DFT results

1. orthorhombic CuSrO2, Rb_Sr center, 1 in every 8 substituted: DFT-PBEsol D(E) averaged from about 0.4 eV below to about 0.4 eV above E_F 0.168 states/eV per atom
2. PtMg2Ca (space group #62): DFT-r2SCAN D(E) averaged from about 0.4 eV below to about 0.4 eV above E_F 0.458 states/eV per atom
3. ZrNbTe4 (space group P-3m1): r2SCAN+rVV10 D(E) averaged from about 0.4 eV below to about 0.4 eV above E_F 0.462 states/eV per atom
4. Pd2Ta5 (space group #139), Sn_Ta center (next to 5 Pd and 9 Ta), 1 in every 25 substituted: DFT-HSE06 D(E) averaged from about 0.4 eV below to about 0.4 eV above E_F 0.668 states/eV per atom
5. NiLi2KO2 (space group #139): LDA+U (remark: doubtful: the average over energy may be far from the value at the Fermi level itself, and can even change the other way) D(E) averaged from about 0.4 eV below to about 0.4 eV above E_F 0.430 states/eV per atom
6. Cu2Ti (space group #191), Zr_Ti center, 1 in every 9 substituted: DFT-PBEsol D(E) averaged from about 0.4 eV below to about 0.4 eV above E_F 0.683 states/eV per atom
7. Au2Y7Te2 (space group #44), Cl_Te center (8-fold site), 1 in every 6 substituted: r2SCAN-L D(E) averaged from about 0.4 eV below to about 0.4 eV above E_F 0.936 states/eV per atom
8. La8Ge5Bi (space group #82), Ga_Ge center (site 1 of 2), 1 in every 10 substituted: HSE12s+SOC D(E) averaged from about 0.4 eV below to about 0.4 eV above E_F 0.497 states/eV per atom
9. InIr2Hf (space group #139), neutral V_Hf center, 32-atom host supercell: DFT-r2SCAN D(E) averaged from about 0.4 eV below to about 0.4 eV above E_F 0.326 states/eV per atom
10. Pt2RuTa (space group #123), neutral Pt_Ru center, 32-atom host supercell: DFT-HSE06 D(E) averaged from about 0.4 eV below to about 0.4 eV above E_F 0.382 states/eV per atom
11. ordered Ga3.5Al0.5N3P (space group #156), S_P center (next to 1 Al and 3 Ga), 1 in every 8 substituted: DFT-HSE06 D(E) averaged from about 0.4 eV below to about 0.4 eV above E_F 0.051 states/eV per atom
12. Al9NiPt5 (space group #156), neutral Ni_Al center (site 3 of 9), 45-atom host supercell: EV93 D(E) averaged from about 0.4 eV below to about 0.4 eV above E_F 0.271 states/eV per atom
13. ZnIrLa (space group #157), Ga_Zn center, 1 in every 9 substituted: DFT-r2SCAN D(E) averaged from about 0.4 eV below to about 0.4 eV above E_F 0.489 states/eV per atom
14. Ga4Mn3 (space group #166): optPBE-vdW D(E) averaged from about 0.4 eV below to about 0.4 eV above E_F 0.619 states/eV per atom, near-E_F spin polarization -42.23 %, highest spin moment of any atom 2.473 μ_B
15. Co3Si2Ge (space group P-3m1): MS2 D(E) averaged from about 0.4 eV below to about 0.4 eV above E_F 0.234 states/eV per atom, near-E_F spin polarization 6.40 %, highest spin moment of any atom 0.942 μ_B
16. AuPt5 (space group #123): DFT-PBEsol D(E) averaged from about 0.4 eV below to about 0.4 eV above E_F 1.294 states/eV per atom
17. RhCaGe3 (space group #107), Zr_Ca center, 1 in every 5 substituted: DFT-r2SCAN D(E) averaged from about 0.4 eV below to about 0.4 eV above E_F 0.305 states/eV per atom
18. Zr2Si (space group I4/mcm), Mg substituting for Zr, 1 in 16: DFT-r2SCAN D(E) averaged from about 0.4 eV below to about 0.4 eV above E_F 0.608 states/eV per atom
19. C11b PdTi2: r2SCAN+rVV10 D(E) averaged from about 0.4 eV below to about 0.4 eV above E_F 0.681 states/eV per atom
20. ZnIr2Y3Mg3 (space group #157), neutral Zn_i center, 27-atom host supercell: WC D(E) averaged from about 0.4 eV below to about 0.4 eV above E_F 0.633 states/eV per atom
21. VTi7CN7 (space group #160), As_N center (site 5 of 7), 4.76% As doping: DFT-PBEsol D(E) averaged from about 0.4 eV below to about 0.4 eV above E_F 0.441 states/eV per atom
22. Ga3NiPt4La2 (space group #21), Pb_Ga center (5-fold site), 1 in every 9 substituted: DFT-PBEsol D(E) averaged from about 0.4 eV below to about 0.4 eV above E_F 0.595 states/eV per atom
23. In2Sc2LuYO (space group #63): MS-PBEl D(E) averaged from about 0.4 eV below to about 0.4 eV above E_F 0.490 states/eV per atom
24. NiAg7 (space group Fm-3m), Cd substituting for Ag (next to 12 Ag), 1 in 28: DFT-PBEsol D(E) averaged from about 0.4 eV below to about 0.4 eV above E_F 0.367 states/eV per atom